Simulation summary

Within r2SCAN, Ni3Te2 in P21/m is found to have a computed E_gap of 0.00 eV.